We ran M06-SX on B4PN3 in Imm2 and found that its calculated band gap Eg is 2.48 eV. We ran optB88-vdW on AuBa8N2 in C2/m, no. 12 (remark: doubtful: it includes the strain energy of another functional's geometry) and found that its formation energy from the elements is -0.45 eV atom⁻¹. When La3Ba (110) in P4/mmm, no. 123 (slab thickness = 7.9 Å) is calculated with r²SCAN, the surface energy γ is 0.54 J/m^2. When WSc7Si16 in C2, no. 5 (pair in the middle configuration) is calculated with HSE06, the electronic density of states near the Fermi level (within about 0.4 eV) is 0.259 states/eV per atom. When MoV2Se6 in P-1, no. 2 is calculated with r2SCAN+D3(BJ), the lattice constant a is 3.313 angstrom, the unit cell dimension b is 7.417 angstrom and the lattice parameter c is 8.111 angstrom. When the (100) surface of CoPdP in P4/nmm (3.6 Å film) is calculated with HSE06, the work function φ is 4.94 eV. When Y8As4PSe3 in R-3m is calculated with MS-B86bl, the electronic density of states near the Fermi level (within about 0.4 eV) is 0.284 states/eV per atom. When neutral O_i in RuK2F6 in P-3m1, no. 164 (27 atoms/cell) is calculated with HSE06, the total magnetization of the cell is 5.026 μ_B and the max. atomic spin moment ms is 1.501 μ_B.